First-principles data

A C atom (in C5H10O2; bonded to 4 C) of reacted tBuCOOH (turned into C6H13O2 (with CH3 from the slab, on Si)) on amorphous SiO2 with 4.1 Si-CH3 per nm² (coverage 0.69 per nm²) was studied in r²SCAN+rVV10 (remark: one small patch, and a learned potential made the glass; other products may be lower), where its shortest C–C bond length equals 1.53 Å, its maximum C–C bond length equals 1.55 Å and its height above the topmost non-hydrogen atom of the adsorbate-free surface equals 1.1 Å.